DFT-r2SCAN run on Ta2V3C4 (C2/m), isolated As impurity finished: heat of solution of As on C's site = 2.24 eV, heat of solution of As on C's site at saturation = 3.03 eV, change of volume by one atom of As on C's site = 12.3 Å³
the study of a defect (r²SCAN, against HSE06's band edges) run on BaGe4O9 (P321), V on Ge's site finished: defect's formation energy in mid-gap, under the growth that favours it = 0.02 eV
DFT-HSE06 run on SrPrInO4 (P212121) (remark: 4f levels left out) finished: computed least direct gap = 4.26 eV, computed band gap with spin-orbit coupling = 4.26 eV
DFT-r2SCAN run on defect chalcopyrite ZnGa2S4 finished: binding energy of a hydrogen-like donor = 50.2 meV, orbital radius of a hydrogen-like donor = 16.7 Å, static permittivity that screens a point charge = 8.6
r²SCAN+U run on Mn23GeF48 (P1) finished: formation energy = -2.91 eV/atom
the study of adsorption in HSE06+D4 (starting from r²SCAN's structures) run on BaYCuTe3(1 3 0) surface (Cmcm) finished: adsorption energy of H by HSE06+D4 = 1.20 eV
r²SCAN+rVV10 run on LiCdInSe3 (Cm) finished: computed least direct gap = 1.54 eV
r²SCAN+rVV10 run on Pd2AuTe6 (P-31m) finished: formation energy = -0.25 eV/atom
the study of adsorption in HSE06+D4 (starting from r²SCAN's structures) run on ScTi2N3(01-12) surface (P-3m1) finished: adsorption energy of Cl by HSE06+D4 = -1.988 eV
DFT-HSE06 run on MgZnTeSe (R3m) finished: computed band gap = 2.54 eV
DFT-r2SCAN run on MgSO3(10-10) surface (R-3) finished: surface energy = 0.44 J/m2
DFT-r2SCAN run on Sc6GeSe5(1 3 1) surface (C2/m) finished: work function = 3.09 eV
DFT-r2SCAN run on V4C (I41/amd), N at an interstitial site finished: binding energy of one added N atom = 2.33 eV, volume that one added N atom takes up = 5.9 Å³, change of the cell's net moment with one N atom added = 0.00 μB
r²SCAN+rVV10 run on Mn5Si3-type Y5Si3 finished: magnetic moment = 0.00 μB/atom
r²SCAN+rVV10 run on AgHg2InTe4(1 0 1) surface (I-4) finished: surface energy = 0.39 J/m2
evGW0 from r²SCAN run on GaAlAsP (R3m) finished: least direct gap by evGW0 = 2.50 eV
DFT-r2SCAN run on D-type Er2Si2O7 finished: binding energy of a hydrogen-like donor = 121.6 meV, orbital radius of a hydrogen-like donor = 6.9 Å, static permittivity that screens a point charge = 9.0
DFT-HSE06 run on Sr4As2S (I-42d) finished: formation energy = -1.55 eV/atom
DFT-HSE06 run on Cs3AuGe4 (Pmmn) finished: computed least direct gap = 1.45 eV, computed band gap with spin-orbit coupling = 1.24 eV
vdW-DF-cx run on Sr3Ir(0 4 1) surface (Cmcm) finished: work function = 2.76 eV
DFT-HSE06 run on CsZnI3 (Cmc21) finished: computed least direct gap = 4.08 eV, computed band gap with spin-orbit coupling = 3.78 eV
DFT-r2SCAN run on LiTi3Rh4 (R-3m) finished: bulk modulus = 177 GPa
DFT-r2SCAN run on MnCo2Al4 (R-3m) finished: largest atomic moment = 3.17 μB, magnetisation = 0.00 T, size of the spin polarisation at Fermi level = 0.00 %, lead of parallel spins over the best other order = -16 meV per magnetic atom
DFT-r2SCAN run on Sr2TiPt7P3 (I-4m2) finished: shear modulus = 55 GPa, Young's modulus = 148 GPa